DFT results

gaseous SiHFI2, name: fluorodiiodosilane / PBE0-D3(BJ)//ωB97X-D3(BJ) / vertical ionization energy: 9.55 eV / adiabatic ionization energy: 9.39 eV
Σ43 (335)[1-10] symmetric tilt grain boundary in rock-salt TiC / r2SCAN / radius of the largest interstitial hole, to the nearest nucleus: 2.01 Å
H_i in a-In$_{2}$O$_{3}$, 180-atom sample no. 1 / HSE06 (relaxed in HSE06) (remark: a learned potential made the glass; not checked against measurements; the RPA puts such levels lower in energy) / transition level below conduction band (+1/-1, between each charge's most stable site, counting only the hydride at -1): -1.43 eV / transition level below conduction band (+1/-1, between each charge's most stable site): -0.99 eV
bare W(110) slab, AlCl3 adsorbed, 1.13 nm² cell / rev-vdW-DF2//r²SCAN+rVV10 (remark: this method missed its lab check on desorption) / molecular adsorption energy (negative if bound): -2.43 eV
gas-phase dissociative electron attachment e⁻ + GeMe4 → GeMe3 + CH3⁻ / ωB97M-V//ωB97X-D3(BJ) (remark: not checked against measurements) / thermochemical threshold energy at 0 K: 3.39 eV
amorphous multicomponent oxide with In, Ga and Zn cations in a mole ratio of 1:3:2, Zn atom (bonded to 4 O at 1.88 to 2.18 Å), defect-free, quenched sample 5 / r²SCAN with semicore states (remark: such values missed their lab check; a learned potential made the glass; the sign means little, as η is near 1) / quadrupole coupling C_Q of ⁶⁷Zn: 27.9 MHz
gaseous ZrCl2(OEt), name: dichloro(ethoxo)zirconium / binary-encounter-Bethe (BEB) theory on Hartree-Fock orbitals with an ωB97M-V threshold (remark: not checked against measurements; Hartree-Fock's electronic state may differ from DFT's) / total electron-impact ionization cross section at 8 eV: 0.0977 Å² / total electron-impact ionization cross section at 10 eV: 0.388 Å² / total electron-impact ionization cross section at 12 eV: 0.638 Å² / total electron-impact ionization cross section at 15 eV: 2.29 Å² / total electron-impact ionization cross section at 20 eV: 6.13 Å² / total electron-impact ionization cross section at 30 eV: 11.4 Å²
V_O + 2 N (replacing 2 O beside the vacancy) near the a-InGaZnO$_{4}$/a-SiO$_{2}$ interface (model no. 2), 1.3 Å into the amorphous InGaZnO4 from interface 2 / r2SCAN (remark: one site in one model; a metastable level in HSE06; the glass itself may hold the carrier; a nearby site is lower; a lower state of another sort isn't counted; the defect moves or rebonds away from this site; includes a wider rearrangement of the stack; an unsure charge correction; the same calculation in HSE06 missed its lab check) / transition level above valence band of amorphous InGaZnO4 (+3/+2): 0.20 eV
a-InGaZnO$_{4}$, O atom (bonded to 1 In, 1 Ga and 1 Zn; to 2 In, 1 Ga and 1 Zn without the defect; 3.00 Å from the defect) at an O vacancy (charge +2; the missing O was bonded to 3 In and 1 Ga; nearest metals In at 2.2 Å, Ga at 2.2 Å, In at 2.4 Å, In at 2.9 Å and Zn at 3.5 Å) / HSE06 on r²SCAN geometries (remark: such values missed their lab check; a learned potential made the glass) / quadrupole coupling C_Q of ¹⁷O: 5.33 MHz
cubic SrTiO$_{3}$ (#221), cubic perovskite structure, in tension along [100], other stresses relaxed / PBEsol (remark: in r2SCAN the structure is unstable, or nearly so, even before it's strained) / true tensile stress (at 15% tensile strain): 22.4 GPa / true tensile stress (at 17.5% tensile strain): 23.4 GPa / true tensile stress (at 20% tensile strain): 24.0 GPa / true tensile stress (at 22.5% tensile strain): 24.2 GPa / true tensile stress (at 25% tensile strain): 24.1 GPa / true tensile stress (at 27.5% tensile strain): 23.9 GPa
MoF2 adsorbed on Mo(110) precovered with 3.6 F per nm², 1.12 nm² cell / rev-vdW-DF2 (remark: this method missed its lab check on clean surfaces) / formation energy (against Mo(s), HF(g) and H2(g)): -1.97 eV / change in adsorption energy from the clean surface (positive if weaker): -0.05 eV
gas-phase reaction Si(CH3)3(N(CH3)2) + SiH(OSiH3)3 → SiH(CH3)3 + Si(OSiH3)3(N(CH3)2), second reactant: a molecular model of a hydride; surface modeled: silica / ωB97M-V//ωB97X-D3(BJ) (remark: not checked against measurements) / reaction enthalpy at 298 K: -19.9 kJ/mol / Gibbs energy of reaction at 100 °C and 1 bar: -19.8 kJ/mol / Gibbs energy of reaction at 200 °C and 1 bar: -19.6 kJ/mol / Gibbs energy of reaction at 300 °C and 1 bar: -19.4 kJ/mol / Gibbs energy of reaction at 400 °C and 1 bar: -19.2 kJ/mol
the reactant complex of the gas-phase oxidative addition MoCl4 + N2H4 → Mo(NH2)2Cl4, triplet / ωB97X-D3(BJ) / N-N distance (bond that the reaction breaks): 1.45 Å / N-N Mayer bond order (bond that the reaction breaks): 1.03 / Mo-N distance (shorter bond that the reaction forms): 2.25 Å / Mo-N Mayer bond order (shorter bond that the reaction forms): 0.47 / Mo-N distance (longer bond that the reaction forms): 3.22 Å / Mo-N Mayer bond order (longer bond that the reaction forms): 0.03
gaseous Hf(NMe2)3(OSiMe3) / PBE0-D3(BJ) / Hf-N distance (centre to ligand): 2.028 Å / Hf-O distance (centre to ligand): 1.950 Å / intrinsic atomic orbital charge on the central Hf: 1.43 e / Bader charge on the central Hf: 2.50 e
HBr on F-terminated wurtzite ZnO(10$\bar{1}$0), 11.9 F per nm², coverage 0.75 per nm², intact / HSE06-D3//r²SCAN+rVV10 (remark: not checked against measurements; the surface is metastable, as it has a lower form; at best metastable, as a reacted form is lower in r2SCAN+rVV10) / adsorption energy (negative if bound): -0.38 eV
hexagonal Rh$_{5}$B$_{4}$ (#194), r2SCAN structure / r²SCAN + Boltzmann transport with a constant relaxation time (remark: this method missed its lab check on Hall coefficients for a constant mean free path; a component's sign depends on the scattering that is assumed) / ordinary weak-field Hall coefficient at 295 K (negative if electron-like) (field along a): 4.79 ×10⁻¹⁰ m³/C / ordinary weak-field Hall coefficient at 295 K (negative if electron-like) (field along c): -0.892 ×10⁻¹⁰ m³/C / ordinary weak-field Hall coefficient at 295 K (negative if electron-like) (averaged over directions): 2.90 ×10⁻¹⁰ m³/C
dimerized Ge(100)-(2×1) surface saturated with one H atom per dimer atom, reaction PH3 → PH2* + H*, 1.28 nm² cell, gas at 10 Pa / transition-state theory on HSE06-D3(BJ)//r²SCAN+rVV10 (remark: r2SCAN+rVV10 missed its lab check on sticking probabilities; the product can fall back, so it assumes a further step that takes 1 s) / log10 of the net rate per site in s⁻¹, ignoring competing reactions (150 °C): -11.7 / log10 of the net rate per site in s⁻¹, ignoring competing reactions (250 °C): -9.6 / log10 of the net rate per site in s⁻¹, ignoring competing reactions (350 °C): -9.8 / log10 of the net rate per site in s⁻¹, ignoring competing reactions (450 °C): -10.0
layered hexagonal GaN doped with 4.17 cat% B, held flat, clamped to the wurtzite phase's (0001) plane at 0% biaxial strain, one quasi-random Ga46B2N48 cell / r2SCAN (remark: not checked against measurements) / energy relative to the wurtzite film: 526.1 meV per formula unit
C at the Σ11 (113)[1-10] symmetric tilt grain boundary in fcc Ir, most stable site, one solute atom per 0.86 nm² / r2SCAN / shortest C-Ir distance from the solute: 1.96 Å / Bader charge of the C solute: -0.60 e / Voronoi volume of the C solute: 9.3 Å³
bare Cu(111) against SiOCH (modelled by methylated amorphous SiO$_{2}$ with 2.8 Si-CH$_{3}$ and 1.4 OH per nm²), initial uptake of bis(ethylcyclopentadienyl)ruthenium after the inhibitor 1,3-dimethylimidazol-2-ylidene (100 Pa; a layer with a one-molecule gap in each cell wherever it stays), precursor at 10 Pa / transition-state theory on rev-vdW-DF2//r²SCAN+rVV10 (no better than guessing on published processes) (remark: this method missed its lab check on sticking probabilities; first steps on ideal surfaces, not a film's selectivity; one patch of a glass that a learned potential made; the slab may have a lower form; this approach missed its lab check on selectivity; uptake on Cu(111) is rough; uptake on SiOCH may be too high) / log10 of the uptake rate on Cu(111) over that on SiOCH (250 °C): 4.0 / log10 of the uptake rate on Cu(111) over that on SiOCH (350 °C): 2.8
C + Te system (two neutral atoms in free space), lowest electronic state found, relative to the separate atoms / scalar-relativistic CCSD(T) (remark: not checked against measurements) / interaction energy (0.15 Å apart): 10234.4 eV / interaction energy (0.2 Å apart): 5969.5 eV / interaction energy (0.25 Å apart): 3714.9 eV / interaction energy (0.3 Å apart): 2442.7 eV / interaction energy (0.35 Å apart): 1694.6 eV / interaction energy (0.4 Å apart): 1227.9 eV
gas-phase ion-pair formation e⁻ + PH2(NHtBu) → PH(NHtBu)⁺ + H⁻ + e⁻ / CCSD(T)//ωB97X-D3(BJ) (remark: not checked against measurements) / thermochemical threshold energy at 0 K: 9.06 eV
beta-Ga$_{2}$O$_{3}$ (#12), point defect As$_{O}$, on the 4i site with 3 Ga neighbours at a mean 1.87 Å / r2SCAN / distance from the As atom to its nearest neighbour, Ga (charge -1): 2.24 Å / displacement of the As atom from the lattice site (charge -1): 0.63 Å
α-cristobalite SiO$_{2}$(101) terminated by 4.9 non-geminal single silanol groups per nm², reaction O-H* + SiH3(NSi2H6) → O-SiH3* + disilazane (first ligand exchange), 1.63 nm² cell / transition-state theory on ωB97M-V//r²SCAN+rVV10 with a CCSD(T) cluster correction (remark: r2SCAN+rVV10 missed its lab check on barriers) / log10 of the rate of crossing the barrier in s⁻¹ (from the gas at 1 Torr, per free site, 100 °C): -5.5 / log10 of the rate of crossing the barrier in s⁻¹ (from the gas at 1 Torr, per free site, 200 °C): -4.4 / log10 of the rate of crossing the barrier in s⁻¹ (from the gas at 1 Torr, per free site, 300 °C): -3.7 / log10 of the rate of crossing the barrier in s⁻¹ (from the gas at 1 Torr, per free site, 400 °C): -3.1 / log10 of the rate constant of crossing the barrier in s⁻¹ (from the adsorbed state, 100 °C): -0.2 / log10 of the rate constant of crossing the barrier in s⁻¹ (from the adsorbed state, 200 °C): 2.2